| Crystal | Space group | Theory | N(E) within ~0.2 eV of EF [states/eV per atom] |
|---|---|---|---|
| Cr4GaAlB4 | Cmmm | PBEsol | 0.557 |